Computed values

## ZrF4 (P42/m)
DFT-r2SCAN results
E_f: -4.04 eV atom⁻¹
measured: ZrF4 (β, monoclinic, C2/c): formation enthalpy -456.8 kcal/mol (single crystal, 298.15 K)

## lead yttrium oxide PbY₂O₂ (I4/mmm)
DFT-r2SCAN results
E_f: -2.80 eV atom⁻¹